First-principles data

GGA-PBEsol predicts that the point defect Mg_Ga in GaN (gallium mononitride) (charge -1) has an on-site force constant of Mg along the softest direction of 12.6 eV/Å², an on-site force constant of Mg along the intermediate principal axis of 13.9 eV/Å² and an on-site IFC of Mg (stiffest axis) of 13.9 eV/Å². HSE gives the point defect Mg_Ga in GaP (gallium monophosphide) (charge -1) an on-site IFC of Mg (isotropic) of 8.4 eV/Å². GGA-PBEsol predicts that the point defect Mg_Ga in monoclinic gallium sesquioxide (octahedral Ga site, charge -1) has an on-site force constant of Mg along the softest direction of 9.1 eV/Å², an on-site force constant of Mg along the intermediate principal axis of 12.9 eV/Å² and an on-site IFC of Mg (stiffest axis) of 13.2 eV/Å². GGA-PBEsol predicts that Mg on B's site in cubic BAs (F-43m) (charge -1) has an on-site IFC of Mg (isotropic) of 13.5 eV/Å². r²SCAN predicts that the point defect Mg_Al in alpha-aluminum(III) oxide (charge -1) has an on-site force constant of Mg along the softest direction of 14.5 eV/Å², an on-site force constant of Mg along the intermediate principal axis of 18.2 eV/Å² and an on-site IFC of Mg (stiffest axis) of 18.2 eV/Å². HSE predicts that the point defect Mgᵢ in cubic boron monophosphide (charge +2) (remark: from a small supercell, whose images affect the defect strongly) has an on-site IFC of Mg (isotropic) of 21.6 eV/Å². r²SCAN gives the point defect Mg_B in cubic BN (boron nitride) (F4̄3m, cubic) (charge +1, 2 unpaired electrons) (remark: rough, as its spin state depends on the k-points; sensitive to a small gap between the defect's levels) an on-site force constant of Mg along the softest direction of 24.9 eV/Å², an on-site force constant of Mg along the intermediate principal axis of 24.9 eV/Å² and an on-site IFC of Mg (stiffest axis) of 29.3 eV/Å². GGA-PBEsol gives the point defect Mg_Al in AlSb (aluminium antimonide) (charge -1) an on-site IFC of Mg (isotropic) of 5.7 eV/Å². GGA-PBEsol gives Mg on C's site in 4H-SiC (P63mc) (4H polytype, quasi-cubic (k) C site, neutral, Mg relaxed off the site, like an interstitial beside a vacancy) (remark: from a small supercell, whose images affect the defect strongly) an on-site force constant of Mg along the softest direction of 14.5 eV/Å², an on-site force constant of Mg along the intermediate principal axis of 21.2 eV/Å² and an on-site IFC of Mg (stiffest axis) of 21.3 eV/Å².